According to transition-state theory on rev-vdW-DF2//r2SCAN+rVV10, the reaction [CHO2]* + Mo(CO)6 → [CHO2]Mo(CO)5* + CO at a full inhibitor layer of HCOOH (bound by HCOOH → CHO2* + ½ H2; 5.6 per nm²) on pristine TiN(100) (lateral cell area 1.78 nm², under 10 Pa of gas) (remark: not checked against measurements; from a constrained structure, not a true saddle; its electronic state is in doubt; with estimated vibrations) has an Arrhenius activation energy of the reaction from the adsorbed state at 250 °C of 1.81 eV and a log10 k_fwd (k_fwd in s⁻¹, adsorbed reactant) at 250 °C of -6.9.
At the transition-state theory on r2SCAN+rVV10 level, the reaction [C6H5S]* + HfCl4 → Cl* + [C6H5S]HfCl3 at a full inhibitor layer of benzenethiol (bound by PhSH → C6H5S* + ½ H2; 5.4 per nm²) on clean (111) facet of Cu (lateral cell area 1.48 nm², under 10 Pa of gas) (remark: not checked against measurements; from a constrained structure, not a true saddle; the top may be a constrained point on the way into the layer; with estimated vibrations) shows an Arrhenius activation energy of the reaction from the adsorbed state at 250 °C of 1.45 eV, a log10 k_fwd (k_fwd in s⁻¹, adsorbed reactant) at 250 °C of -1.2, a lg(k_rev/s⁻¹), T = 250 °C of 5.7 and a log10 of the probability of reaction per gas-surface collision at 250 °C of -15.6.
At the transition-state theory on optB88-vdW//r2SCAN+rVV10 level, the reaction N-H* + Cu(dmap)2 → N-Cu(dmap)* + Hdmap (Cu(dmap)2 = bis(1-dimethylamino-2-propoxo)copper) on amorphous Si3N4 with 4.3 NH2 and 4.3 NH per nm² (2.33 nm² cell, gas at 10 Pa) (remark: r2SCAN+rVV10 missed its lab check on sticking probabilities; its edge-sharing tetrahedra may be unusually reactive; one patch of a glass that a learned potential made; the slab has a lower form) shows an Arrhenius activation energy of the reaction from the adsorbed state at 250 °C of 0.67 eV, a log10 k_fwd (k_fwd in s⁻¹, adsorbed reactant) at 250 °C of 5.3, a lg(k_rev/s⁻¹), T = 250 °C of 10.9 and a log10 of the probability of reaction per gas-surface collision at 250 °C of -1.5.
At the transition-state theory on r2SCAN+rVV10 level, the reaction Ru(EtCp)2 → C14H17Ru* + H* (by C-H scission; Ru(EtCp)2 = bis(ethylcyclopentadienyl)ruthenium) at a full inhibitor layer of (tert-butyl)(dimethylamino)dimethylsilane (bound by SiMe2(tBu)(NMe2) → SiC8H20N* + ½ H2; 1.9 per nm²) on clean (0001) facet of Ru (lateral cell area 1.57 nm², under 10 Pa of gas) (remark: not checked against measurements; an unconfirmed saddle; the inhibitors move aside, over an unknown barrier; with estimated vibrations) shows an Arrhenius activation energy of the reaction from the adsorbed state at 250 °C of 1.58 eV, a log10 of the prefactor of the reaction from the adsorbed state in s⁻¹ at 250 °C of 12.8, a log10 k_fwd (k_fwd in s⁻¹, adsorbed reactant) at 250 °C of -2.4, a lg(k_rev/s⁻¹), T = 250 °C of 6.5 and a log10 of the probability of reaction per gas-surface collision at 250 °C of -13.5.
According to transition-state theory on r2SCAN+rVV10, the reaction Hf(NMe2)4 → C8H23HfN4* + H* (by C-H scission, on the surface's metal atoms; Hf(NMe2)4 = tetrakis(dimethylamido)hafnium) at a full inhibitor layer of aniline (bound by aniline → C6H6N* + ½ H2; 3.5 per nm²), less one molecule per cell, on W(110), with half a layer of O in threefold hollows (2×1) (1.70 nm² cell, gas at 10 Pa) (remark: not checked against measurements; with estimated vibrations) has an Arrhenius activation energy of the reaction from the adsorbed state at 250 °C of 0.43 eV, a log10 of the prefactor of the reaction from the adsorbed state in s⁻¹ at 250 °C of 8.1, a log10 k_fwd (k_fwd in s⁻¹, adsorbed reactant) at 250 °C of 4.0 and a log10 of the probability of reaction per gas-surface collision at 250 °C of -5.3.
According to transition-state theory on rev-vdW-DF2//r2SCAN+rVV10, the reaction [C8H17O3P]H* + Ru(EtCp)2 → [C8H17O3P]Ru(EtCp)* + EtCpH (Ru(EtCp)2 = bis(ethylcyclopentadienyl)ruthenium) at a full inhibitor layer of octylphosphonic acid (bound by OctPO3H2 + OH* → PC8H18O3* + H2O; 4.1 per nm²), less one molecule per cell, on amorphous SiO2 with 4.1 OH/nm² (lateral cell area 1.45 nm², under 10 Pa of gas) (remark: not checked against measurements; a higher saddle may lie on the way; from a constrained structure, not a true saddle; one patch of a glass that a learned potential made; the reference layer relaxed to a lower form; the slab has a lower form; with estimated vibrations) has an Arrhenius activation energy of the reaction from the adsorbed state at 250 °C of 3.06 eV, a log10 k_fwd (k_fwd in s⁻¹, adsorbed reactant) at 250 °C of -18.4 and a lg(k_rev/s⁻¹), T = 250 °C of 8.3.
At the transition-state theory on optB88-vdW//r2SCAN+rVV10 level, the reaction O-H* + MoCp2H2 → O-MoH(C5H5)2* + H2 (MoCp2H2 = bis(cyclopentadienyl)dihydridomolybdenum) on amorphous HfO2 with 6.7 OH/nm² (lateral cell area 1.19 nm², under 10 Pa of gas) (remark: r2SCAN+rVV10 missed its lab check on sticking probabilities; one patch of a glass that a learned potential made; with estimated vibrations) shows an Arrhenius activation energy of the reaction from the adsorbed state at 250 °C of 1.95 eV, a log10 k_fwd (k_fwd in s⁻¹, adsorbed reactant) at 250 °C of -5.3, a lg(k_rev/s⁻¹), T = 250 °C of 3.2 and a log10 of the probability of reaction per gas-surface collision at 250 °C of -10.1.
According to transition-state theory on optB88-vdW//r2SCAN+rVV10, the reaction MoO2Cl2 → MoOCl2* + O* at a full inhibitor layer of hexanethiol (bound by HexSH → C6H13S* + ½ H2; 5.9 per nm²), less one molecule per cell, on clean (110) facet of Mo (lateral cell area 1.54 nm², under 10 Pa of gas) (remark: not checked against measurements; from a constrained structure, not a true saddle; the adsorbed precursor is ionized, so this holds only at about one per cell; the inhibitors move aside, over an unknown barrier; the reference layer relaxed to a lower form; the top may be a constrained point on the way into the layer; with estimated vibrations) has an Arrhenius activation energy of the reaction from the adsorbed state at 400 °C of 0.57 eV and a log10 k_fwd (k_fwd in s⁻¹, adsorbed reactant) at 400 °C of 7.9.
At the transition-state theory on r2SCAN+rVV10 level, the reaction Ru(tmm)(CO)3 → Ru(tmm)(CO)2* + CO* (Ru(tmm)(CO)3 = tricarbonyl(trimethylenemethane)ruthenium) at a full inhibitor layer of 3-hexyne (bound by hexyne → C6H9* + ½ H2; 3.0 per nm²), less one molecule per cell, on bare Pt(111) (1.67 nm² cell, gas at 10 Pa) (remark: not checked against measurements; from a constrained structure, not a true saddle; the top may be a constrained point on the way into the layer; with estimated vibrations) shows an Arrhenius activation energy of the reaction from the adsorbed state at 250 °C of 0.36 eV, a log10 of the prefactor of the reaction from the adsorbed state in s⁻¹ at 250 °C of 13.5, a log10 k_fwd (k_fwd in s⁻¹, adsorbed reactant) at 250 °C of 10.0, a lg(k_rev/s⁻¹), T = 250 °C of -0.2 and a log10 of the site-normalized forward reaction rate in s⁻¹ at 250 °C, treating the reaction as irreversible of 1.8.
At the transition-state theory on rev-vdW-DF2//r2SCAN+rVV10 level, the reaction MoO2Cl2 → MoO2Cl* + Cl* at a full inhibitor layer of bis(dimethylamino)dimethylsilane (bound by SiMe2(NMe2)2 → SiC4H12N* + C2H6N*; 1.3 per nm²), less one molecule per cell, on distorted cubic TaN(100), bare (lateral cell area 1.54 nm², under 10 Pa of gas) (remark: not checked against measurements; its electronic state is in doubt; the ideal slab's distortion is peculiar to this cell; with estimated vibrations) shows an Arrhenius activation energy of the reaction from the adsorbed state at 400 °C of 0.72 eV, a log10 k_fwd (k_fwd in s⁻¹, adsorbed reactant) at 400 °C of 7.8 and a log10 of the probability of reaction per gas-surface collision at 400 °C of 0.0.